DFT-r2SCAN predicts that Mn3Rh4Al (#47) (remark: metallic, and in good metals electrons carry most of the heat) has a Pugh's ductility index (B/G) of 1.90, a speed of sound (longitudinal) of 5.89 km s⁻¹, a shear sound velocity of 3.27 km s⁻¹, a mean sound velocity v_m of 3.65 km s⁻¹, a T_Debye of 453 K and a κ_L,min of 1.2 W/(m K).
DFT-r2SCAN gives Mg2HfSn (#123) (remark: metallic, and in good metals electrons carry most of the heat) a Pugh's ductility index (B/G) of 1.48, a speed of sound (longitudinal) of 4.59 km s⁻¹, a shear sound velocity of 2.74 km s⁻¹, a mean sound velocity v_m of 3.03 km s⁻¹, a T_Debye of 328 K and a κ_L,min of 0.74 W/(m K).
r2SCAN+rVV10 predicts that Na2ZnBr4 (#62) has a Pugh's ductility index (B/G) of 2.44, a speed of sound (longitudinal) of 2.81 km s⁻¹, a shear sound velocity of 1.44 km s⁻¹, a mean sound velocity v_m of 1.62 km s⁻¹, a T_Debye of 157 K and a κ_L,min of 0.34 W/(m K).
DFT-r2SCAN gives Sr4GeN4 (#14) a Pugh's ductility index (B/G) of 2.11, a speed of sound (longitudinal) of 4.90 km s⁻¹, a shear sound velocity of 2.64 km s⁻¹, a mean sound velocity v_m of 2.95 km s⁻¹, a T_Debye of 333 K and a κ_L,min of 0.82 W/(m K).
DFT-r2SCAN predicts that Ca4MnN4 (#62) has a Pugh's ductility index (B/G) of 1.74, a speed of sound (longitudinal) of 6.37 km s⁻¹, a shear sound velocity of 3.64 km s⁻¹, a mean sound velocity v_m of 4.04 km s⁻¹, a T_Debye of 475 K and a κ_L,min of 1.2 W/(m K).
DFT-r2SCAN gives MnTi3Te6 (#148) (remark: metallic, and in good metals electrons carry most of the heat) a Pugh's ductility index (B/G) of 1.42, a speed of sound (longitudinal) of 3.56 km s⁻¹, a shear sound velocity of 2.14 km s⁻¹, a mean sound velocity v_m of 2.37 km s⁻¹, a T_Debye of 237 K and a κ_L,min of 0.49 W/(m K).
DFT-r2SCAN predicts that Y5RhAg4 (#123) (remark: metallic, and in good metals electrons carry most of the heat) has a Pugh's ductility index (B/G) of 2.74, a speed of sound (longitudinal) of 4.08 km s⁻¹, a shear sound velocity of 2.02 km s⁻¹, a mean sound velocity v_m of 2.27 km s⁻¹, a T_Debye of 238 K and a κ_L,min of 0.56 W/(m K).
DFT-r2SCAN gives SrCuInP2 (#12) a Pugh's ductility index (B/G) of 2.52, a speed of sound (longitudinal) of 3.93 km s⁻¹, a shear sound velocity of 2.00 km s⁻¹, a mean sound velocity v_m of 2.25 km s⁻¹, a T_Debye of 231 K and a κ_L,min of 0.53 W/(m K).
DFT-r2SCAN gives Zr2RhAu (#38) (remark: metallic, and in good metals electrons carry most of the heat) a Pugh's ductility index (B/G) of 3.51, a speed of sound (longitudinal) of 4.55 km s⁻¹, a shear sound velocity of 2.07 km s⁻¹, a mean sound velocity v_m of 2.33 km s⁻¹, a T_Debye of 259 K and a κ_L,min of 0.67 W/(m K).
DFT-r2SCAN gives Fe2CoSnC (#65) (remark: metallic, and in good metals electrons carry most of the heat) a Pugh's ductility index (B/G) of 2.06, a speed of sound (longitudinal) of 5.79 km s⁻¹, a shear sound velocity of 3.14 km s⁻¹, a mean sound velocity v_m of 3.51 km s⁻¹, a T_Debye of 459 K and a κ_L,min of 1.3 W/(m K).
DFT-r2SCAN predicts that Ti2VAuC (#123) (remark: metallic, and in good metals electrons carry most of the heat) has a Pugh's ductility index (B/G) of 1.61, a speed of sound (longitudinal) of 6.32 km s⁻¹, a shear sound velocity of 3.68 km s⁻¹, a mean sound velocity v_m of 4.09 km s⁻¹, a T_Debye of 505 K and a κ_L,min of 1.3 W/(m K).
r2SCAN+rVV10 predicts that PdC4N2H6Br2 (P21/c) has a Pugh's ductility index (B/G) of 3.02, a speed of sound (longitudinal) of 2.48 km s⁻¹, a shear sound velocity of 1.19 km s⁻¹, a mean sound velocity v_m of 1.34 km s⁻¹, a T_Debye of 164 K and a κ_L,min of 0.46 W/(m K).
DFT-r2SCAN predicts that MgAg4Zn2Ga2 (#12) (remark: metallic, and in good metals electrons carry most of the heat) has a Pugh's ductility index (B/G) of 4.12, a speed of sound (longitudinal) of 3.69 km s⁻¹, a shear sound velocity of 1.58 km s⁻¹, a mean sound velocity v_m of 1.79 km s⁻¹, a T_Debye of 209 K and a κ_L,min of 0.59 W/(m K).
r2SCAN+rVV10 gives Ba2PdCuSb2 (#187) (remark: metallic, and in good metals electrons carry most of the heat) a Pugh's ductility index (B/G) of 1.99, a speed of sound (longitudinal) of 3.76 km s⁻¹, a shear sound velocity of 2.06 km s⁻¹, a mean sound velocity v_m of 2.30 km s⁻¹, a T_Debye of 222 K and a κ_L,min of 0.46 W/(m K).
DFT-r2SCAN predicts that alpha-MgH2 (P42/mnm) has a Pugh's ductility index (B/G) of 1.39, a speed of sound (longitudinal) of 8.44 km s⁻¹, a shear sound velocity of 5.11 km s⁻¹, a mean sound velocity v_m of 5.65 km s⁻¹, a T_Debye of 780 K and a κ_L,min of 2.2 W/(m K).
DFT-r2SCAN gives Rh2AuAl8 (#12) (remark: metallic, and in good metals electrons carry most of the heat) a Pugh's ductility index (B/G) of 2.24, a speed of sound (longitudinal) of 5.93 km s⁻¹, a shear sound velocity of 3.14 km s⁻¹, a mean sound velocity v_m of 3.51 km s⁻¹, a T_Debye of 420 K and a κ_L,min of 1.1 W/(m K).